Calculated properties

With r2SCAN+D3(BJ)-ATM, we obtain for monoclinic Al2 Ge1 O7 Si1 (Cm) (remark: doubtful: it includes the strain energy of another functional's geometry) a ΔH_f of -2.80 eV per atom. With PBEsol, we obtain for CdSnS3 (R32) (+3% shear strain between [0001] and [11-20]) an energy relative to the unstrained structure of 1.130 meV atom⁻¹ and a shearing stress (τ) of 0.543 GPa. With PBEsol, we obtain for tetragonal Ag3 Ni1 (P4/mmm) (under uniaxial strain of -0.5% in the [110] direction) an average lateral strain of 0.212 %. Calculations on hexagonal Ge1 Pt2 (P63/mmc) (at p = 1.5 GPa) with PBE yield an average DOS within approximately ±0.2 eV of the Fermi level of 0.533 states/eV per atom.